Calculated properties

At the r2SCAN level, HfCrPtO₆ (#102) shows a cell volume per atom of 11.0 A^3/atom.